Q: What does r2SCAN+rVV10, harmonic give for Zn3BeTe4 [P-43m]?
A: The single-axis r.m.s. atomic displacement √⟨u²⟩ of Te at T = 298 K (r2SCAN with van der Waals correction) is 0.0986 angstrom.

Q: What does r2SCAN+rVV10 give for the (001) surface of CsCd4P3 [P4/mmm]?
A: The surface energy is 0.36 J/m^2.

Q: What does a photodiode's simulation (drift-diffusion, with HSE06's gap and carriers and r2SCAN+rVV10's spectrum) give for Ba1 Cl1 O2 Sb1 [Cmcm]?
A: The efficiency-bandwidth product is 0.00 GHz.

Q: What does r2SCAN give for Al1 Ge1 O3 [P-31m]?
A: The density is 4.21 g/cm3, the formation energy ΔEcp relative to the most competing phases is 19 meV/atom and the atomisation energy per atom is 5.66 eV/atom.

Q: What does r2SCAN+rVV10 give for Ag2 Cd1 Ge1 Te4 [I-4]?
A: The formation enthalpy is -0.17 eV/atom.

Task: estimate the isotropic Eliashberg theory in r2SCAN result for N1 S3 Sc4 [Cmmm] (spin-orbit: if heavy).
Answer: Tc (iso. Eliashberg, r2SCAN, incl. any SOC correction) 0.2 K

Q: What does r2SCAN give for La1 Mn1 Si1 [P4/nmm]?
A: The formation enthalpy is -0.61 eV/atom.

Q: What does r2SCAN give for Cu2 Zn1 Zr3 [Fd-3m]?
A: The magnetic moment per atom is 0.00 Bohr magnetons per atom.

Q: What does r2SCAN give for a (114) slab of Hf4 Ir3 Mo1 [I4/mmm]?
A: The work function Φ is 4.37 eV.

Task: estimate the r2SCAN result for C1 Sc1 Ta1 [P-3m1].
Answer: largest atomic magnetic moment 0.10 μ_B, magnetisation μ0M 0.00 T, spin polarization ratio at the Fermi energy (absolute value) 0.00 % and energy gain of the FM state over the most stable alternative spin configuration -22 meV per magnetic atom

Q: What does r2SCAN give for CaZr2Rh3 [P4/mmm]?
A: The formation enthalpy is -0.77 eV/atom.

Q: What does full matrix elements in PBEsol, on HSE06's bands give for Be1 Sb2 Si1 [I-42d]?
A: The electron mobility μe (full matrix elements) is 630 cm²/Vs and the full-matrix-element hole mobility is 1600 cm²/Vs.

Q: What does r2SCAN give for Co3 Fe1 Ni3 [P6_3/m]?
A: The largest atomic magnetic moment is 2.98 μ_B, the magnetisation μ0M is 1.57 T, the spin polarization ratio at the Fermi energy (absolute value) is 53 % and the energy gain of the FM state over the most stable alternative spin configuration is 97 meV per magnetic atom.

Task: estimate the r2SCAN result for a (160) slab of Ga3 N3 O1 Zn1 [Pmn2_1].
Answer: surface energy 1.75 J/m^2

Task: estimate the LDA result for a (131) slab of Ba1 Cu1 Sn2 [Cmcm].
Answer: work function Φ 3.61 eV

Task: estimate the HSE06, on the structure from r2SCAN, of the electrons alone, at long wavelengths result for Cd1 Nb2 O9 Pb3 [Cm].
Answer: birefringence at the HSE06 level 0.111 and refractive index n (HSE06) 2.274